Calculations on Co2GeSi (space group P21) with PBEsol+DMFT at 600 K with a fixed double counting yield a magnetic-ion character at the poorer band edge in DMFT, set to 0 if gapless or if a wide band determines the gap of 0.00 %.
With DFT-r2SCAN, we obtain for TiNb2C2 (space group R-3m, #166) a ρ_calc of 6.83 g/cm³, a cohesive energy of 7.32 eV per atom and a DOS at the Fermi level of 0.228 per eV per atom.
With DFT-r2SCAN, we obtain for the (11-20) facet of rhombohedral aluminum trifluoride a surface energy of 1.12 J/m2.
Calculations on Zn3BeTe4 (space group P-43m, #215) with DFT-r2SCAN yield a net magnetic moment μ of 0.00 μ_B/atom.